Computed values

perovskite KMgF3 (space group Pm-3m), Bi substituting for Mg, 12.5% Bi by DFT (PBEsol) => calculated widest band gap in the vicinity of the Fermi level 5.654 eV, calculated highest occupied to lowest unoccupied eigenvalue gap 0.000 eV
SnSi5 (space group P-3m1), Al dopant on a Si site (Al(Si)) (site 4 of 5), 1/30 substitution by DFT (PBEsol) => lattice parameter a 3.936 angstrom, c lattice constant 19.85 angstrom, ⟨d⟩ from the doped site to its 4 NNs 2.528 angstrom, volume change per atom 0.304 %
BaSr3O4 (space group Pm-3m) by r2SCAN meta-GGA => hole eff. mass (directional harmonic avg.) 0.875 mₑ
half-Heusler TiPtGe (space group F-43m), In dopant on a Ge site (In(Ge)), 1/8 substitution by r2SCAN meta-GGA (remark: doubtful: the moment doesn't fit the electron count, so bands are partly filled on this k-mesh) => total magnetic moment per cell 0.647 μ_B, maximum local spin moment 0.173 μ_B
Zn3SSe2 (space group P3m1), neutral Zn vacancy (V(Zn)) (next to 1 S and 3 Se), 24 atoms per supercell by DFT (PBEsol) (remark: doubtful: the moment doesn't fit the electron count, so bands are partly filled on this k-mesh) => total magnetic moment per cell 0.721 μ_B, maximum local spin moment 0.078 μ_B
InGa3Se3S (space group P3m1), Hg substituting for In, 1 in 4 by vdW-DF (remark: doubtful: it includes the strain energy of another functional's geometry) => substitution energy E_sub 1.2 eV
AgCuAl2 (space group Pmmm), (110)-oriented surface, 6.1 Å thick layer by DFT-LDA (remark: doubtful: it includes the strain energy of another functional's geometry) => surface energy 1.3 J/m^2
HfSn3Se8 (space group P2/m) by DFT (PBE) => density of states N(E) averaged over approximately EF ± 0.4 eV 0.155 states/eV per atom